Ni2Al3 (P-3m1), Co migration by the vacancy mechanism, on Al's site, paired with a vacancy of Al, rich limits set by the pure elements or spontaneous vacancies, ignoring other compounds by optB86b-vdW on r²SCAN geometries (remark: the same calculation in r2SCAN missed its lab check; an upper bound; diffusion in real samples may be far faster) → E_a for diffusion, equilibrium c_v, Ni-rich 2.59 eV, E_a for diffusion, equilibrium c_v, Al-rich 3.62 eV
RuAl (Pm-3m), Be migration by the vacancy mechanism, on Ru's site, paired with a vacancy of Ru, rich limits set by the pure elements or spontaneous vacancies, ignoring other compounds by r2SCAN meta-GGA (remark: this method missed its lab check; an upper bound; diffusion in real samples may be far faster) → E_a for diffusion, equilibrium c_v, Ru-rich 3.87 eV, E_a for diffusion, equilibrium c_v, Al-rich 2.45 eV
TiSi2 (Cmcm), Ti migration by the vacancy mechanism, self-diffusion, axes a < c < b, rich limits set by the pure elements or spontaneous vacancies, ignoring other compounds by r2SCAN meta-GGA (remark: this method missed its lab check; an upper bound; diffusion in real samples may be far faster) → E_a for diffusion, equilibrium c_v, Ti-rich 8.24 eV, E_a for diffusion, equilibrium c_v, Si-rich 6.83 eV
dinickel silicide (Pnma, no. 62), vacancy-assisted Ta migration, on Ni's site, paired with a vacancy of Ni, axes b < a < c, rich limits set by the pure elements or spontaneous vacancies, ignoring other compounds by r2SCAN meta-GGA (remark: this method missed its lab check; diffusion in real samples may be far faster) → E_a for diffusion, equilibrium c_v, Ni-rich 2.66 eV, E_a for diffusion, equilibrium c_v, Si-rich 1.86 eV
ScAl (Pm-3m), Si migration by the vacancy mechanism, on Al's site, paired with a vacancy of Al, rich limits set by the pure elements or spontaneous vacancies, ignoring other compounds by optB86b-vdW on r²SCAN geometries (remark: the same calculation in r2SCAN missed its lab check; the whole cell distorts, so it may depend on the cell's size; an upper bound; diffusion in real samples may be far faster) → E_a for diffusion, equilibrium c_v, Sc-rich 2.75 eV, E_a for diffusion, equilibrium c_v, Al-rich 3.70 eV
HfC (Fm-3m), Pd migration by the vacancy mechanism, on Hf's site, paired with a vacancy of Hf, rich limits set by the pure elements or spontaneous vacancies, ignoring other compounds by optB86b-vdW on r²SCAN geometries (remark: the same calculation in r2SCAN missed its lab check; a lower path may be missing; diffusion in real samples may be far faster) → E_a for diffusion, equilibrium c_v, Hf-rich 11.74 eV, E_a for diffusion, equilibrium c_v, C-rich 10.32 eV
tantalum mononitride (P-62m, no. 189), vacancy-assisted Cr migration, on Ta's site, paired with a vacancy of Ta, rich limits set by the pure elements or spontaneous vacancies, ignoring other compounds by r2SCAN meta-GGA (remark: this method missed its lab check; may not be converged with the cell's size; diffusion in real samples may be far faster) → E_a for diffusion, equilibrium c_v, Ta-rich 6.86 eV, E_a for diffusion, equilibrium c_v, N-rich 4.16 eV
pentatitanium trisilicide (P63/mcm, no. 193), vacancy-assisted Cd migration, on Ti's site, paired with a vacancy of Ti, rich limits set by the pure elements or spontaneous vacancies, ignoring other compounds by RPBE on r²SCAN geometries (remark: the same calculation in r2SCAN missed its lab check; an upper bound; diffusion in real samples may be far faster) → E_a for diffusion, equilibrium c_v, Ti-rich 4.97 eV, E_a for diffusion, equilibrium c_v, Si-rich 3.77 eV
Mo3Al (Pm-3n, no. 223), vacancy-assisted Co migration, on Mo's site, paired with a vacancy of Mo, rich limits set by the pure elements or spontaneous vacancies, ignoring other compounds by r2SCAN meta-GGA (remark: this method missed its lab check; an upper bound; diffusion in real samples may be far faster) → E_a for diffusion, equilibrium c_v, Mo-rich 6.02 eV, E_a for diffusion, equilibrium c_v, Al-rich 5.68 eV
nickel disilicide (Fm-3m, no. 225), vacancy-assisted Ag migration, on Si's site, paired with a vacancy of Si, rich limits set by the pure elements or spontaneous vacancies, ignoring other compounds by RPBE on r²SCAN geometries (remark: the same calculation in r2SCAN missed its lab check; an upper bound; diffusion in real samples may be far faster) → E_a for diffusion, equilibrium c_v, Ni-rich 1.49 eV, E_a for diffusion, equilibrium c_v, Si-rich 1.95 eV
Nb (Im-3m), Na migration by the vacancy mechanism, on Nb's site, paired with a vacancy of Nb by optB86b-vdW on r²SCAN geometries (remark: the same calculation in r2SCAN missed its lab check on differences between solutes) → diffusion activation energy at the equilibrium vacancy concentration 2.97 eV, activation energy of diffusion at a fixed vacancy concentration 0.17 eV
niobium trialuminide (I4/mmm, no. 139), vacancy-assisted W migration, starting from W on Al's site and a vacancy of Al, whose lowest pair has W moved to Nb's site, rich limits set by the pure elements or spontaneous vacancies, ignoring other compounds by r2SCAN meta-GGA (remark: this method missed its lab check; an upper bound; diffusion in real samples may be far faster) → E_a for diffusion, equilibrium c_v, Nb-rich 2.48 eV, E_a for diffusion, equilibrium c_v, Al-rich 3.12 eV
ZrSi2 (Cmcm), Sn migration by the vacancy mechanism, on Si's site, paired with a vacancy of Si, axes c < a < b, rich limits set by the pure elements or spontaneous vacancies, ignoring other compounds by optB86b-vdW on r²SCAN geometries (remark: the same calculation in r2SCAN missed its lab check; diffusion in real samples may be far faster) → E_a for diffusion, equilibrium c_v, Zr-rich 0.86 eV, E_a for diffusion, equilibrium c_v, Si-rich 1.87 eV
V2AlC (P63/mmc), Sc migration by the vacancy mechanism, on Al's site, paired with a vacancy of Al by PBEsol on r²SCAN geometries (remark: the same calculation in r2SCAN missed its lab check; an upper bound; diffusion in real samples may be far faster) → Q with thermal equilibrium vacancies (relative to bulk Al) 3.82 eV
niobium mononitride (P-6m2, no. 187), vacancy-assisted Os migration, on N's site, paired with a vacancy of N, rich limits set by the pure elements or spontaneous vacancies, ignoring other compounds by PBEsol on r²SCAN geometries (remark: the same calculation in r2SCAN missed its lab check; may not be converged with the cell's size; diffusion in real samples may be far faster) → E_a for diffusion, equilibrium c_v, Nb-rich 3.22 eV, E_a for diffusion, equilibrium c_v, N-rich 5.88 eV
zirconium mononitride (Fm-3m, no. 225), vacancy-assisted Rh migration, on Zr's site, paired with a vacancy of Zr, rich limits set by the pure elements or spontaneous vacancies, ignoring other compounds by RPBE on r²SCAN geometries (remark: the same calculation in r2SCAN missed its lab check; diffusion in real samples may be far faster) → E_a for diffusion, equilibrium c_v, Zr-rich 4.35 eV, E_a for diffusion, equilibrium c_v, N-rich 2.38 eV
tungsten (Pm-3n, no. 223), vacancy-assisted La migration, on W's site, paired with a vacancy of W by RPBE on r²SCAN geometries (remark: the same calculation in r2SCAN missed its lab check on differences between solutes) → diffusion activation energy at the equilibrium vacancy concentration 4.93 eV, activation energy of diffusion at a fixed vacancy concentration 1.46 eV
iridium dioxide (P42/mnm, no. 136), vacancy-assisted La migration, on Ir's site, paired with a vacancy of Ir, rich limits set by the pure elements or spontaneous vacancies, ignoring other compounds by RPBE on r²SCAN geometries (remark: the same calculation in r2SCAN missed its lab check; a structure wasn't relaxed in its final electronic state; diffusion in real samples may be far faster) → E_a for diffusion, equilibrium c_v, Ir-rich 5.51 eV, E_a for diffusion, equilibrium c_v, O-rich 3.69 eV
tungsten disilicide (I4/mmm, no. 139), vacancy-assisted Rh migration, on Si's site, paired with a vacancy of Si, rich limits set by the pure elements or spontaneous vacancies, ignoring other compounds by RPBE on r²SCAN geometries (remark: the same calculation in r2SCAN missed its lab check; may not be converged with the cell's size; an upper bound; diffusion in real samples may be far faster) → E_a for diffusion, equilibrium c_v, W-rich 1.86 eV, E_a for diffusion, equilibrium c_v, Si-rich 2.31 eV
RuTi (Pm-3m, no. 221), vacancy-assisted Au migration, on Ru's site, paired with a vacancy of Ru, rich limits set by the pure elements or spontaneous vacancies, ignoring other compounds by PBEsol on r²SCAN geometries (remark: the same calculation in r2SCAN missed its lab check; an upper bound; diffusion in real samples may be far faster) → E_a for diffusion, equilibrium c_v, Ru-rich 6.50 eV, E_a for diffusion, equilibrium c_v, Ti-rich 5.00 eV
cobalt disilicide (Fm-3m, no. 225), vacancy-assisted Os migration, on Co's site, paired with a vacancy of Co, rich limits set by the pure elements or spontaneous vacancies, ignoring other compounds by PBEsol on r²SCAN geometries (remark: the same calculation in r2SCAN missed its lab check; an upper bound; diffusion in real samples may be far faster) → E_a for diffusion, equilibrium c_v, Co-rich 4.36 eV, E_a for diffusion, equilibrium c_v, Si-rich 2.62 eV
Ti2AlN (P63/mmc, no. 194), vacancy-assisted Be migration, on Al's site, paired with a vacancy of Al by optB86b-vdW on r²SCAN geometries (remark: the same calculation in r2SCAN missed its lab check; diffusion in real samples may be far faster) → Q with thermal equilibrium vacancies (relative to bulk Al) 3.92 eV
molybdenum phosphide (P-6m2, no. 187), vacancy-assisted vanadium migration, on Mo's site, paired with a vacancy of Mo, rich limits set by the pure elements or spontaneous vacancies, ignoring other compounds by r2SCAN meta-GGA (remark: this method missed its lab check; diffusion in real samples may be far faster) → E_a for diffusion, equilibrium c_v, Mo-rich 6.29 eV, E_a for diffusion, equilibrium c_v, P-rich 4.88 eV
niobium disilicide (P6222, no. 180), vacancy-assisted Y migration, on Nb's site, paired with a vacancy of Nb, rich limits set by the pure elements or spontaneous vacancies, ignoring other compounds by r2SCAN meta-GGA (remark: this method missed its lab check; an upper bound; diffusion in real samples may be far faster) → E_a for diffusion, equilibrium c_v, Nb-rich 8.43 eV, E_a for diffusion, equilibrium c_v, Si-rich 6.83 eV
RhSi (Pnma), Ni migration by the vacancy mechanism, on Rh's site, paired with a vacancy of Rh, axes b < a < c, rich limits set by the pure elements or spontaneous vacancies, ignoring other compounds by RPBE on r²SCAN geometries (remark: the same calculation in r2SCAN missed its lab check; diffusion in real samples may be far faster) → E_a for diffusion, equilibrium c_v, Rh-rich 5.09 eV, E_a for diffusion, equilibrium c_v, Si-rich 3.51 eV
tantalum disilicide (P6222, no. 180), vacancy-assisted Pd migration, on Si's site, paired with a vacancy of Si, rich limits set by the pure elements or spontaneous vacancies, ignoring other compounds by optB86b-vdW on r²SCAN geometries (remark: the same calculation in r2SCAN missed its lab check; diffusion in real samples may be far faster) → E_a for diffusion, equilibrium c_v, Ta-rich 2.02 eV, E_a for diffusion, equilibrium c_v, Si-rich 2.70 eV
nickel monoaluminide (Pm-3m, no. 221), vacancy-assisted Cd migration, on Ni's site, paired with a vacancy of Ni, rich limits set by the pure elements or spontaneous vacancies, ignoring other compounds by r2SCAN meta-GGA (remark: this method missed its lab check; an upper bound; diffusion in real samples may be far faster) → E_a for diffusion, equilibrium c_v, Ni-rich 3.73 eV, E_a for diffusion, equilibrium c_v, Al-rich 2.67 eV
Ru2Al3 (I4/mmm, no. 139), vacancy-assisted Au migration, on Ru's site, paired with a vacancy of Ru, rich limits set by the pure elements or spontaneous vacancies, ignoring other compounds by r2SCAN meta-GGA (remark: this method missed its lab check; an upper bound; diffusion in real samples may be far faster) → E_a for diffusion, equilibrium c_v, Ru-rich 5.81 eV, E_a for diffusion, equilibrium c_v, Al-rich 3.90 eV
rhodium aluminide (Pm-3m, no. 221), vacancy-assisted Si migration, starting from Si on Rh's site and a vacancy of Rh, whose lowest pair has Si moved to Al's site, rich limits set by the pure elements or spontaneous vacancies, ignoring other compounds by r2SCAN meta-GGA (remark: this method missed its lab check; an upper bound; diffusion in real samples may be far faster) → E_a for diffusion, equilibrium c_v, Rh-rich 4.56 eV, E_a for diffusion, equilibrium c_v, Al-rich 2.78 eV
molybdenum monocarbide (P-6m2, no. 187), vacancy-assisted Re migration, on Mo's site, paired with a vacancy of Mo, rich limits set by the pure elements or spontaneous vacancies, ignoring other compounds by optB86b-vdW on r²SCAN geometries (remark: the same calculation in r2SCAN missed its lab check; a structure wasn't relaxed in its final electronic state; diffusion in real samples may be far faster) → E_a for diffusion, equilibrium c_v, Mo-rich 9.35 eV, E_a for diffusion, equilibrium c_v, C-rich 8.90 eV
Ti2CN (I41/amd), Ga migration by the vacancy mechanism, an ordered alloy, on Ti's site, paired with a vacancy of Ti by r2SCAN meta-GGA (remark: this method missed its lab check; diffusion in real samples may be far faster) → Q with thermal equilibrium vacancies (relative to bulk Ti) 9.67 eV
tantalum metal (Im-3m, no. 229), vacancy-assisted Sb migration, on Ta's site, paired with a vacancy of Ta by PBEsol on r²SCAN geometries (remark: the same calculation in r2SCAN missed its lab check on differences between solutes) → diffusion activation energy at the equilibrium vacancy concentration 3.78 eV, activation energy of diffusion at a fixed vacancy concentration 0.51 eV